Calculated properties

We ran rev-vdW-DF2 on Ta(CH3)2(NH)Cl2/ε-TaN(10-11) (N-terminated surface) (remark: some starts fell apart, so it may be short-lived) and found that its Ta-N bond length of the adsorbed species is 2.03 Å. When HF2⁻-mediated Y–O bond cleavage in the Y(OH)2(H2O)-OSi(OH)3 cluster model of yttrium silicate in aqueous solution (microsolvated by 3 extra waters, 1 mol/L etchant, metal binds the entering ligand first) is calculated with ωB97M-V/SMD//B3LYP-D4 (remark: this method missed its lab check; the change with temperature is unreliable; the metal has fewer neighbors than in many solids, so may react far more easily than its film; the metal may hold too few waters; ωB97M-V's barriers on metals are below measured ones; forms with a further bridge, which can be much lower, were left out), the ΔG‡(80 °C, largest rise from reactants or any earlier minimum) is 34.1 kJ/mol and the log₁₀(k_TST/s⁻¹) per bond (80 °C, [etchant] = 1 M) is 7.8. When the band of the twist of CH2 bonded to two C (mixed with the wag of CH2 bonded to two C; C-C stretch of CH2 bonded to two C; the higher in wavenumber of 2 such; 2 modes per cell) at the reacting site after the step Ru(chd)(CO)3 → Ru(chd)(CO)2* + CO (chd = 1,3-cyclohexadiene) on hydroxylated α-Al2O3(0001) with a bridging OH density of 15.3 nm⁻² (simulation cell of 1.4 nm²) is calculated with r²SCAN+rVV10 (remark: not checked against measurements; the product may have lower forms), the absolute IR intensity A per cell (E-field perpendicular to the surface) is 1.5 km/mol. We ran r²SCAN on HSE06 geometries on the Sc–O complex (Sc_Si–O_i) in 4H-SiC (4H polytype, charge 0, spin 1/2, on the quasi-cubic site of Si, about Cs symmetry, nucleus: Si with 4 C at 1.83 to 1.88 Å, 1.83 Å from the atom with the most spin, mean of 2 alike) (remark: the isotropic part lacks core polarization) and found that its ²⁹Si isotropic hyperfine coupling constant is 28.1 MHz and its ²⁹Si dipolar hyperfine coupling T (A∥ = a_iso + 2T) is -0.87 MHz. We ran rev-vdW-DF2 on the step Al(N,N'-dimethylacetamidinate)(C2H5)2* → Al(C2H5)2* + N,N'-dimethylacetamidinate* on Al-terminated Ni2Al3(10-11) (Me-amd: N,N'-dimethylacetamidinate) (remark: this method missed its lab check) and found that its intrinsic activation energy of the surface step, from the adsorbed reactant is 0.89 eV and its saddle-point energy with respect to the gaseous reactant is -1.41 eV. When the V_Si–S complex in Mo3Si (space group Pm-3n) is calculated with RPBE on rescaled r²SCAN geometries (remark: not checked against measurements), the log₁₀ cv for 50% S trapping at 100 °C (cv in vacancies per host atom) is -85.2, the log₁₀ cv for 50% S trapping at 400 °C (cv in vacancies per host atom) is -47.3 and the log₁₀ cv for 50% S trapping at 800 °C (cv in vacancies per host atom) is -29.7. When Sn on Hf's site next to interstitial N in monoclinic HfO2 (space group P21/c) (charge 0, spin 1/2, about C1 symmetry, nucleus: O with 1 N at 1.32 Å and 2 Hf at 2.15 to 2.48 Å, part of the defect, 1.32 Å from the atom with the most spin) is calculated with r²SCAN on HSE06 geometries (remark: in a test radical the isotropic part was over 25% off the all-electron value), the ¹⁷O A_iso is -51.9 MHz and the electron–nuclear dipolar coupling constant T for ¹⁷O (A∥ = A_iso + 2T) is -62.9 MHz. When the Al–N complex (Al_Ge–N_Ge) in diamond-cubic Ge (space group Fd-3m) (at the measured lattice, charge -1, spin 1/2, about Cs symmetry, nucleus: Al with 1 N at 1.90 Å and 3 Ge at 2.49 to 2.54 Å, part of the defect, 3.61 Å from the atom with the most spin) is calculated with r²SCAN on HSE06 geometries (remark: this charge is never the stable one), the ²⁷Al CQ is -5.98 MHz and the site spin magnetisation (Voronoi-cell integration) is 0.009 electrons. We ran r²SCAN+rVV10 on a vacuum-separated HfO2 (101) slab containing 6 cation planes and constructed from the tetragonal structure (space group P42/nmc) (indexed on a 3.6 × 3.6 × 5.2 Å cell, with 2 H2O taken up on each face, doped with 1 La for Hf and 1 interstitial H per 45 Å² cell, dopants in the outermost cation layer at the face with the lower vacuum level before doping) (remark: not checked against measurements; includes the doped film's leaving its phase) and found that its effective coordination number averaged over La sites is 7.0, its average La bond length is 2.467 Å, its mean QTAIM charge of La is 2.21 e, its distance between the closest pair of La and H atoms is 2.94 Å and its average change in bond vectors far from the dopants is 0.22 Å. When an O atom (neighbours Ga at 1.78 Å (which has 3 O), Zn at 1.94 Å (5 O), Zn at 2.03 Å (5 O); 3.08 Å from the defect) at an O vacancy holding one H (charge 0; as H on metal; the missing O was bonded to 1 In and 2 Ga; nearest metals Ga at 1.7 Å, In at 2.2 Å, Ga at 2.9 Å, Ga at 3.2 Å and Ga at 3.6 Å) in amorphous 1:4:1 indium-gallium-zinc oxide is calculated with r²SCAN (remark: a learned potential made the glass; it may ionize in a larger cell; this form is never the stable one in HSE06), the Ns↑ − Ns↓ in the atom's PAW sphere is 0.005 electrons and the α minus β p-electron population in the atom's PAW sphere is 0.080 electrons. We ran r²SCAN+rVV10 on La_Mo in free-standing monolayer 2H-MoSe2 (remark: such values missed their lab check) and found that its (-1/-2) level relative to the valence band maximum is 1.55 eV, its (-1/-2) level's depth below the conduction band minimum is 0.02 eV and its defect level ε(-1/-2) with respect to the vacuum level is -4.03 eV. When Si dopant on the Hf site at the 180° (010) domain wall in orthorhombic Pca2_1 HfO2 (same tetragonal pattern either side, aligned polar layers, biaxial strain of +1% across the polar axis, charge state 0, defect position (0, 0, 0) relative to the non-polar parent cell, one defect per 53 Å² of wall) is calculated with r²SCAN on r²SCAN+rVV10 geometries (remark: not checked against measurements), the abs(E_domain 1 − E_domain 2) of the defect is 0.001 eV.